[DFT-PBEsol] Bi2S3, sheet: lattice constant a = 3.987 Å, mean distance to the nearest neighbour = 2.765 Å, height between the outermost atoms = 6.595 Å, shortest distance from S to its first shell of neighbours = 2.718 Å, longest distance from S to its first shell of neighbours = 2.955 Å
[RPBE] CuFeNi3Pt3 (P-4m2, No. 115): net moment = 0.76 μB per atom
[r2SCAN+rVV10] Ti4HgPbC2 (P-6m2), +0.5% biaxial strain in the (11-20) plane: density of states within about 0.2 eV of the Fermi level = 0.354 states/eV per atom
[CHGNet 0.3.0 (machine-learned potential)] CaO2SeZr (Amm2, No. 38) (remark: without LO-TO splitting): top optical phonon = 511 cm⁻¹
[DFT-PBEsol] GaIn2P2Sb (P3m1, No. 156): energy of formation = -0.11 eV per atom
[DFT (LDA)] SnGe2Se3 (C2/m), +1.5% biaxial strain in the (010) plane: volume = 23.0 Å³ per atom
[DFT-PBEsol] cubic SrTiO3 (Pm-3m), -2.4% uniaxial strain along [110] (remark: doubtful): hole mass (harmonic mean over directions) = 1.127 m_e
[AM05] CdF3HMg (Cmcm, No. 63), under biaxial strain of +0.5% in the (001) plane: calculated smallest direct gap = 4.498 eV